With hybrid DFT (HSE06), we obtain for a substitutional rhodium impurity at the osmium site (RhOs) (site 2 of 2) in OsSi2 (osmium disilicide) (space group Cmce) (1 in 8) (remark: doubtful: it includes the strain energy of another functional's geometry) a substitution energy E_sub of 0.70 eV.

Calculations on a substitutional lead impurity at the silicon site (PbSi) in tetragonal diplatinum silicide (1 in 8) with WC (remark: doubtful: it includes the strain energy of another functional's geometry) yield a substitution energy E_sub of 3.44 eV.

With hybrid DFT (HSE06), we obtain for a substitutional rhenium impurity at the germanium site (ReGe) (site 2 of 3) in IrGe4 (space group P3121) (1 in 24) a substitution energy E_sub of 2.56 eV.

With hybrid DFT (HSE06), we obtain for a substitutional magnesium impurity at the aluminum site (Mg_Al) (site 1 of 2) in D022 vanadium trialuminide (1 in 27) a substitution energy E_sub of 1.15 eV.

With PET-OMat-S (machine-learned potential), we obtain for Be substituting for Sn in Cu3Sn (space group P63/mmc) (1 in 6) a substitution energy E_sub of 0.40 eV.

With DFT (r2SCAN), we obtain for a substitutional lead impurity at the gallium site (PbGa) (5-fold site) in AlGa3Zn4Ca2 (space group C222) (1 in 9) a substitution energy E_sub of 0.55 eV.

Calculations on a substitutional ruthenium impurity at the cobalt site (RuCo) in Co3MnHf2 (space group R-3m) (1 in 12) with DFT (PBEsol) yield a substitution energy E_sub of 0.00 eV.

With DFT (PBEsol), we obtain for a substitutional silver impurity at the palladium site (AgPd) (site 4 of 4) in Pd9Mn2Zr (space group P4/mmm) (1 in 18) a substitution energy E_sub of 0.49 eV.

With SevenNet-l3i5 (machine-learned potential), we obtain for a substitutional boron impurity at the carbon site (BC) (site 1 of 3) in Ge2Si3C3 (space group Pm) (1 in 12) a substitution energy E_sub of -0.39 eV.

With DFT (PBEsol), we obtain for a substitutional aluminum impurity at the zinc site (AlZn) (site 2 of 4) in Zn2Hg2S3Te (space group Pm) (1 in 8) a substitution energy E_sub of 0.02 eV.

Calculations on I substituting for Se in Zn5SSe4 (space group I-4) (1 in 16) with DFT (PBEsol) yield a substitution energy E_sub of 1.79 eV.

With SevenNet-0 (machine-learned potential), we obtain for Eu substituting for Ca in Ca2RuZn3 (space group R-3m) (1 in 8) a substitution energy E_sub of 0.02 eV.

Calculations on Fe substituting for As in Cu3AsS4 (space group Pmn21) (1 in 4) with optPBE-vdW (remark: doubtful: it includes the strain energy of another functional's geometry) yield a substitution energy E_sub of -0.80 eV.

Calculations on Al substituting for Ga (next to 6 Ga, 3 Rh, 4 Ru and 1 Sc) in ScRu2RhGa4 (space group R-3m) (1 in 16) with hybrid DFT (HSE06) (remark: doubtful: it includes the strain energy of another functional's geometry) yield a substitution energy E_sub of -0.68 eV.

With DFT (r2SCAN), we obtain for a substitutional tin impurity at the arsenic site (SnAs) in B4P2AsSb (space group Cm) (1 in 4) a substitution energy E_sub of 1.99 eV.

Calculations on a substitutional selenium impurity at the sulfur site (SeS) in AgZr2S4 (space group Fd-3m) (1 in 32) with PET-OMAD-S (machine-learned potential) yield a substitution energy E_sub of 0.50 eV.

With hybrid DFT (HSE06), we obtain for S substituting for Te (3-fold site) in RuFeTe4 (space group P2/m) (1 in 16) a substitution energy E_sub of 0.30 eV.

With optB86b-vdW, we obtain for a substitutional antimony impurity at the silicon site (SbSi) in half-Heusler AlLiSi (1 in 16) (remark: doubtful: it includes the strain energy of another functional's geometry) a substitution energy E_sub of 0.43 eV.

Calculations on a substitutional tungsten impurity at the silicon site (WSi) in akimotoite (magnesium metasilicate) (1 in 8) with optB86b-vdW (remark: doubtful: it includes the strain energy of another functional's geometry) yield a substitution energy E_sub of 5.01 eV.

With hybrid DFT (HSE06), we obtain for Ti substituting for Nb in HfTaNb (space group P3m1) (1 in 9) a substitution energy E_sub of -0.02 eV.

Calculations on a substitutional palladium impurity at the lithium site (PdLi) in ilmenite-type lithium niobate (space group R-3) (1 in 8) with DFT (r2SCAN) yield a substitution energy E_sub of 5.02 eV.

Calculations on a substitutional cobalt impurity at the germanium site (CoGe) in Ti5Ge3 (space group P63/mcm) (1 in 12) with DFT (PBEsol) yield a substitution energy E_sub of 1.78 eV.

With MS-PBEl, we obtain for Cd substituting for Ca in CaSi2 (space group I41/amd) (1 in 18) (remark: doubtful: it includes the strain energy of another functional's geometry) a substitution energy E_sub of 2.91 eV.

Calculations on a substitutional platinum impurity at the iridium site (PtIr) in Al6Cu2CoIr (space group P3m1) (1 in 4) with DFT (PBEsol) yield a substitution energy E_sub of -0.36 eV.

Calculations on Zr substituting for Hf in HfPtSi (space group Pnma) (1 in 8) with hybrid DFT (HSE06) yield a substitution energy E_sub of -0.26 eV.

Calculations on a substitutional antimony impurity at the tin site (SbSn) in ordered Si0.5Ge0.375Sn0.125 (space group C2) (1 in 6) with vdW-DF3-opt2 (remark: doubtful: it includes the strain energy of another functional's geometry) yield a substitution energy E_sub of 0.35 eV.

With SevenNet-l3i5 (machine-learned potential), we obtain for a substitutional phosphorus impurity at the selenium site (PSe) in ordered CdSe0.4Te0.6 (space group Cm) (1 in 6) a substitution energy E_sub of 1.28 eV.

With DFT (r2SCAN), we obtain for In substituting for Si in BeAg2SiTe4 (space group I-4) (1 in 4) a substitution energy E_sub of -0.36 eV.

Calculations on a substitutional cadmium impurity at the indium site (CdIn) in In2Ru (space group P4/mmm) (1 in 16) with DFT (LDA) (remark: doubtful: it includes the strain energy of another functional's geometry) yield a substitution energy E_sub of 0.32 eV.

With DFT (PBEsol), we obtain for a substitutional lithium impurity at the tungsten site (LiW) (6-fold site) in W2As3 (space group C2/m) (1 in 12) a substitution energy E_sub of 0.47 eV.

Calculations on a substitutional indium impurity at the gallium site (InGa) in GaZn3Ca (space group I4mm) (1 in 5) with PET-OMAD-S (machine-learned potential) yield a substitution energy E_sub of 0.37 eV.

With MS-PBEl, we obtain for Ge substituting for Ti in C15 TiCo2 (space group Fd-3m) (1 in 8) a substitution energy E_sub of -1.09 eV.